Computed values

[PBE0-D3(BJ)//ωB97X-D3(BJ)] gas-phase dissociative ionization e⁻ + CF3CH=CHF → CF3⁺ + CHF=CH + 2 e⁻, parent molecule: (E)-1,3,3,3-tetrafluoropropene: 0 K thermochemical threshold energy = 13.70 eV
[CCSD(T)//ωB97X-D3(BJ)] gas-phase ion-pair formation e⁻ + GeMe2(OMe) → GeMe2⁺ + OCH3⁻ + e⁻ (remark: not checked against measurements): 0 K thermochemical threshold energy = 9.14 eV
[ωB97M-V//ωB97X-D3(BJ)] formation of the SeCl₂⁺/Cl⁻ ion pair in electron collisions with free SeCl₃ molecules (remark: not checked against measurements): 0 K thermochemical threshold energy = 6.67 eV
[r2SCAN-D4//ωB97X-D3(BJ)] gas-phase dissociative electron attachment e⁻ + Hf(EtCp)(NMe2)2 → Hf(NMe2)2 + EtCp⁻ (remark: not checked against measurements): 0 K thermochemical threshold energy = 2.78 eV
[ωB97M-V//ωB97X-D3(BJ)] gas-phase dissociative electron attachment e⁻ + CoCp(C2H4)2 → Co(C2H4)2⁻ + Cp (remark: not checked against measurements; the double hybrid and the other functionals disagree): 0 K thermochemical threshold energy = 2.47 eV
[PBE0-D3(BJ)//ωB97X-D3(BJ)] gas-phase dissociative ionization e⁻ + n-C3F7 → C2F4⁺ + CF3 + 2 e⁻, parent molecule: heptafluoropropyl radical (remark: not checked against measurements): 0 K thermochemical threshold energy = 11.41 eV
[B2GP-PLYP-D3(BJ)//ωB97X-D3(BJ)] gas-phase ion-pair formation e⁻ + GeMe(vinyl) → GeMe⁺ + C2H3⁻ + e⁻ (remark: not checked against measurements): 0 K thermochemical threshold energy = 9.58 eV
[CCSD(T)//ωB97X-D3(BJ)] dissociative ionization of gaseous GeCl₂(NH₂) to GeCl₂⁺ + NH₂ + 2e⁻ by electron impact (remark: not checked against measurements): 0 K thermochemical threshold energy = 11.78 eV
[PBE0-D3(BJ)//ωB97X-D3(BJ)] the gas-phase dissociative ionization e⁻ + Hf(tBu)(OMe)3 → Hf(OMe)3 + tBu⁺ + 2 e⁻ (remark: not checked against measurements): 0 K thermochemical threshold energy = 9.48 eV
[ωB97M-V//ωB97X-D3(BJ)] the gas-phase dissociative ionization e⁻ + Ga(OH) → Ga + OH⁺ + 2 e⁻ (remark: not checked against measurements): 0 K thermochemical threshold energy = 17.63 eV
[PBE0-D3(BJ)//ωB97X-D3(BJ)] electron-attachment-induced NH₂ loss from gas-phase Mo(NH₂)₃ giving Mo(NH₂)₂⁻ (remark: not checked against measurements): 0 K thermochemical threshold energy = 3.23 eV
[r2SCAN-D4//ωB97X-D3(BJ)] gas-phase dissociative ionization e⁻ + SnCl3(NEt2) → SnCl2(NEt2)⁺ (as loosely held pieces) + Cl + 2 e⁻ (remark: not checked against measurements): 0 K thermochemical threshold energy = 9.40 eV
[B2GP-PLYP-D3(BJ)//ωB97X-D3(BJ)] the gas-phase ion-pair formation e⁻ + InOI → InO⁺ (as loosely held pieces) + I⁻ + e⁻ (remark: not checked against measurements): 0 K thermochemical threshold energy = 8.28 eV
[ωB97M-V//ωB97X-D3(BJ)] gas-phase dissociative electron attachment e⁻ + SnH2Me2 → SnH2Me + CH3⁻ (remark: not checked against measurements): 0 K thermochemical threshold energy = 2.90 eV
[PBE0-D3(BJ)//ωB97X-D3(BJ)] the gas-phase dissociative ionization e⁻ + TaF4(NH2) → TaF3(NH2) + F⁺ + 2 e⁻ (remark: not checked against measurements): 0 K thermochemical threshold energy = 23.53 eV
[B2GP-PLYP-D3(BJ)//ωB97X-D3(BJ)] gas-phase dissociative ionization e⁻ + SnMe(NMe2) → Sn(NMe2) + CH3⁺ + 2 e⁻ (remark: not checked against measurements): 0 K thermochemical threshold energy = 12.16 eV
[B2GP-PLYP-D3(BJ)//ωB97X-D3(BJ)] electron-impact dissociative attachment of CHF=CH gas producing C₂HF + H⁻, parent molecule: 2-fluorovinyl radical (remark: not checked against measurements): 0 K thermochemical threshold energy = 1.47 eV
[B2GP-PLYP-D3(BJ)//ωB97X-D3(BJ)] the gas-phase ion-pair formation e⁻ + CuCl(C2H4) → Cu(C2H4)⁺ + Cl⁻ + e⁻ (remark: not checked against measurements): 0 K thermochemical threshold energy = 7.55 eV
[ωB97M-V//ωB97X-D3(BJ)] gas-phase dissociative electron attachment e⁻ + ScH(NHMe)2 → ScH(NHMe)⁻ + NHMe (remark: not checked against measurements): 0 K thermochemical threshold energy = 3.45 eV
[PBE0-D3(BJ)//ωB97X-D3(BJ)] gas-phase dissociative electron attachment e⁻ + Re(NMe2) → Re + NMe2⁻ (remark: not checked against measurements): 0 K thermochemical threshold energy = 1.90 eV
[PBE0-D3(BJ)//ωB97X-D3(BJ)] B(OH)₂ + H⁻ channel of DEA to gaseous BH(OH)₂ (remark: not checked against measurements): 0 K thermochemical threshold energy = 3.74 eV
[PBE0-D3(BJ)//ωB97X-D3(BJ)] gas-phase dissociative ionization e⁻ + Si(O)Me → SiMe⁺ + O + 2 e⁻ (remark: not checked against measurements): 0 K thermochemical threshold energy = 13.10 eV
[B2GP-PLYP-D3(BJ)//ωB97X-D3(BJ)] the gas-phase dissociative electron attachment e⁻ + ZnH(OSiMe3) → ZnH + OSiMe3⁻ (remark: not checked against measurements): 0 K thermochemical threshold energy = 1.74 eV
[B2GP-PLYP-D3(BJ)//ωB97X-D3(BJ)] gas-phase dissociative ionization e⁻ + AsH2(vinyl) → AsH(vinyl)⁺ + H + 2 e⁻ (remark: not checked against measurements): 0 K thermochemical threshold energy = 10.93 eV
[PBE0-D3(BJ)//ωB97X-D3(BJ)] gas-phase ion-pair formation e⁻ + InF3(PMe3) → InF3⁻ + PMe3⁺ + e⁻ (remark: not checked against measurements): 0 K thermochemical threshold energy = 6.79 eV
[CCSD(T)//ωB97X-D3(BJ)] the gas-phase ion-pair formation e⁻ + AsO(OH)2 → AsO(OH)⁺ + OH⁻ + e⁻ (remark: not checked against measurements): 0 K thermochemical threshold energy = 10.41 eV
[r2SCAN-D4//ωB97X-D3(BJ)] CrO(NH₂)₂ + O⁻ channel of DEA to gaseous CrO₂(NH₂)₂ (remark: not checked against measurements; the double hybrid and the other functionals disagree; a structure keeps a stray imaginary mode): 0 K thermochemical threshold energy = 3.95 eV
[r2SCAN-D4//ωB97X-D3(BJ)] formation of the Zn(OSiH₃)⁺/Cl⁻ ion pair in electron collisions with free ZnCl(OSiH₃) molecules (remark: not checked against measurements): 0 K thermochemical threshold energy = 9.73 eV
[r2SCAN-D4//ωB97X-D3(BJ)] the gas-phase dissociative electron attachment e⁻ + Ir(CO)4 → Ir(CO)3⁻ + CO (remark: not checked against measurements): 0 K thermochemical threshold energy = -1.08 eV
[ωB97M-V//ωB97X-D3(BJ)] dissociative electron attachment to gas-phase C₂H₅I forming CH₃⁻ and CH₂I, parent molecule: iodoethane (remark: not checked against measurements): 0 K thermochemical threshold energy = 3.77 eV
[B2GP-PLYP-D3(BJ)//ωB97X-D3(BJ)] the gas-phase dissociative electron attachment e⁻ + MoCl5(NMe3) → MoCl5⁻ + NMe3 (remark: not checked against measurements): 0 K thermochemical threshold energy = -2.96 eV
[B2GP-PLYP-D3(BJ)//ωB97X-D3(BJ)] the gas-phase dissociative ionization e⁻ + SnF4(thf) → SnF4⁺ + THF + 2 e⁻, thf: tetrahydrofuran (remark: not checked against measurements): 0 K thermochemical threshold energy = 15.34 eV